Compound; Space group; Case; Method; Remark; Result
gallium(III) nitride; P6₃mc; hexagonal wurtzite, shear plane (101̄0), shear direction [1̄21̄0], cell otherwise free to deform; r2SCAN meta-GGA; -; ρv² of the slowest elastic wave under 24.5% shear strain 20.8 GPa
a-GaZnO (Ga:Zn = 2:1); -; "Ga atom (neighbours O at 1.80, 1.82, 1.88 and 1.89 Å; nearest metal Ga at 2.98 Å; 4.26 Å from the defect) at an O vacancy (charge +1; the missing O was bonded to 3 Ga; nearest metals Ga at 1.6 Å, Ga at 1.9 Å, Ga at 2.2 Å, Zn at 3.4 Å and Ga at 3.5 Å)"; r2SCAN meta-GGA; "a learned potential made the glass; this form is never the stable one in HSE06"; "N_s↑ − N_s↓ in the atom's PAW sphere 0.001 electrons; p-projected spin density integrated over the atomic PAW sphere 0.002 electrons; net spin of d character in the atom's projector augmented-wave sphere 0.001 electrons"
hydroxylated α-Al₂O₃(0001) termination with 15.3 μ-OH/nm²; -; Hf atom (bonded to 4 O, and to 3 O of the surface) of intact adsorbed Hf(OMe)4, surface concentration Γ = 0.73 nm⁻²; PBEsol ΔSCF on r2SCAN+rVV10 geometries; "not checked against measurements; less sure for a transition metal in a compound"; core-level Hf 4f7/2 binding-energy shift (relative to Hf bonded to 4 O in gaseous Hf(OMe)4) -1.41 eV
Si(100)-(2×1) slab fully Cl-capped at the dimers, one Cl per dimer atom; -; "etch step (*Ge)2SiCl2 + Cl(g) → (*Ge)SiCl3 + *Ge• (Cl• breaking the Si-Ge back bond, from the Si side; once the site has reacted with 1 Cl2; Ge in place of two of the site's Si neighbours), A = 1.18 nm² per surface cell"; r2SCAN+rVV10; "this method missed its lab check on barriers; includes the strain of a crowded layer; semilocal DFT tends to lower or remove radicals' barriers; the path was followed in a higher electronic state; the saddle may be that of another motion"; "barrier height measured from the adsorbed state 0.06 eV; activation energy of the reverse reaction 2.42 eV"
the reaction CH3N* → CH2N* + H* on Ru(10-15); -; -; rev-vdW-DF2; this method missed its lab check; activation energy (E_a) relative to the adsorbed reactant state 0.63 eV
free-standing (100) slab of antipolar orthorhombic (Pbca) ZrO₂ with 6 cation layers; -; 1 adsorbed NH₃ per face per 27 Å² surface unit cell, indices based on a 10.1 × 5.3 × 5.1 Å unit cell; r2SCAN+rVV10; not checked against measurements; "layer-averaged cation Bader charge (cation layer 1 from the surface, mean of top and bottom) 2.60 e; layer-averaged cation Bader charge (cation layer 2 from the surface, mean of top and bottom) 2.67 e; layer-averaged cation Bader charge (cation layer 3 from the surface, mean of top and bottom) 2.68 e"
BH₃ on the bare RuAl(110) surface; -; intact molecule, surface coverage 1.00 nm^-2; RPBE; partly dissociated, with a bond stretched by over 18%; shortest bond from adsorbate B to surface Ru 2.19 Å
an isolated pair of neutral Cd and Ba atoms; -; lowest electronic state found, relative to the separate atoms; scalar-relativistic MP2; not checked against measurements; "interaction energy at a separation of 1.8 Å 14.95 eV; interaction energy at a separation of 2 Å 8.270 eV; interaction energy at a separation of 2.2 Å 4.876 eV; interaction energy at a separation of 2.4 Å 2.924 eV; interaction energy at a separation of 2.6 Å 1.780 eV; interaction energy at a separation of 2.8 Å 1.125 eV"